Q: What does DFT-HSE06 give for monoclinic Sr6S5Se (space group C2/m) (+1.5% biaxial strain in the (001) plane)?
A: The atomic volume is 29 Å³/atom.

Q: What does PET-OMat-S (machine-learned potential) give for SrPdSn2Si (space group I4mm)?
A: The atomic volume is 24 Å³/atom.

Q: What does MACE-MPA-0 (machine-learned potential) give for Ba2BO3Cl (space group P-3m1)?
A: The atomic volume is 21 Å³/atom.

Q: What does DFT-PBEsol give for Rb3WO3F3 (space group R3)?
A: The atomic volume is 19 Å³/atom.

Q: What does r2SCAN+D3(BJ)-ATM give for LiNbO3-type ZnTiO3 (space group R3c) (-1.5% uniaxial strain along [0001])?
A: The atomic volume is 10 Å³/atom.

Task: estimate the DFT-r2SCAN result for orthorhombic NaAcPb2Se2S2 (space group Imm2).
Answer: atomic volume 28 Å³/atom

Task: estimate the SevenNet-0 (machine-learned potential) result for orthorhombic SrCuO2.
Answer: atomic volume 14 Å³/atom

Task: estimate the PBEsol0 result for Sc2In2AlN5 (space group R3m).
Answer: atomic volume 11 Å³/atom

Task: estimate the DFT-PBEsol result for HfMoGe (space group Pnma).
Answer: atomic volume 17 Å³/atom

Task: estimate the DFT (LDA) result for monoclinic Mg2ScPd2 (space group C2/m).
Answer: atomic volume 17 Å³/atom

Task: estimate the DFT-HSE06 result for tetragonal RuNi3Si2 (space group P4mm).
Answer: atomic volume 11 Å³/atom

Task: estimate the DFT-r2SCAN result for rhombohedral Pb3Sn2Se2Te3 (space group R3m).
Answer: atomic volume 32 Å³/atom